Simulation summary

## monoclinic Pa3CsO2N4 (space group C2/m, #12)
HSE06 results
calculated smallest direct gap: 2.73 eV